Simulation summary

r²SCAN gives the calcium copper fluoride CaCuF<sub>4</sub> (#140) a highest phonon frequency of 560 cm-1, a highest longitudinal phonon frequency at gamma of 560 cm-1, a mean phonon frequency of 269 cm-1, a Debye temperature of the mean phonon frequency of 515 K, a widest phonon gap of 41 cm-1 and a zero point energy of 50.0 meV/atom. r²SCAN predicts that NaY<sub>3</sub>SiS<sub>7</sub> (#173) (remark: signs depend on the cell's orientation) has a second-harmonic coefficient (d33) of 5.50 pm/V and a second-harmonic coefficient (d31) of -0.47 pm/V. r²SCAN gives PtGeS (Pca21) (at 300 K) a frequency below which heat is carried (50%) of 70 cm-1 and a frequency below which heat is carried (90%) of 107 cm-1. HSE06 + SOC gives the scandium indium telluride ScInTe<sub>3</sub> (#36) a undoped carriers of each sign (600 K) of 1.3e+16 per cm³ and a undoped carriers of each sign (900 K) of 4e+17 per cm³. r2SCAN + SOC gives electrons in Ag2CdGeTe4 (I-4) (remark: The undoped crystal's own electrons and holes change the coefficient by 10 μV/K or more up to 10¹⁸ per cm³ at 600 K and up to 10¹⁹ at 900 K, and the second set's often at heavier doping and lower temperature too. Those values hang on the gap, and on giving electrons and holes the same relaxation time. r2SCAN usually makes a gap too narrow. HSE06 gives these bands a gap of 0.61 eV) a highest power factor over relaxation time (with a coefficient of at least 100 microvolt per K, 300 K) of 3.9 ×10¹⁰ W/(m K² s). r²SCAN predicts that Na2CuScF7 (Pnma) (at 300 K) has a median free path (heat carriers) of 5.1 nm, a median speed (heat carriers) of 2.6 km/s and a median lifetime (heat carriers) of 1.8 ps. r2SCAN+U predicts that ZnNi4O8 (R-3m) has a vibrational free energy (50 K) of 79 meV/atom, a vibrational free energy (100 K) of 78 meV/atom, a vibrational free energy (200 K) of 72 meV/atom, a vibrational free energy (298 K) of 60 meV/atom, a vibrational free energy (600 K) of -9 meV/atom and a vibrational free energy (1000 K) of -156 meV/atom. r²SCAN predicts that the nickel phosphide NiP (#61) has a rms displacement at 298 K (Ni, a) of 0.063 Å, a rms displacement at 298 K (Ni, b) of 0.079 Å, a rms displacement at 298 K (Ni, c) of 0.069 Å, a rms displacement at 298 K (P, a) of 0.071 Å, a rms displacement at 298 K (P, b) of 0.070 Å and a rms displacement at 298 K (P, c) of 0.069 Å.